Calculations on tetragonal NbTe4 (niobium tetratelluride) (space group P4/mcc) (structure optimized with r2SCAN) with DFT (r2SCAN) (remark: without dispersion, so weakly bound layers or chains may lie too far apart) yield an average carrier speed at the Fermi level of 4.84 ×10⁵ m/s.
Calculations on MoSi2 (space group I4/mmm) (C11b structure, in biaxial tension in (100), equal strains in the plane, free along its normal) with DFT (r2SCAN) yield a min. phonon freq. (6% biaxial strain, small-supercell q-points, excl. Γ acoustic modes, imaginary if < 0) of 3.29 THz and a min. phonon freq. (8% biaxial strain, small-supercell q-points, excl. Γ acoustic modes, imaginary if < 0) of 1.68 THz.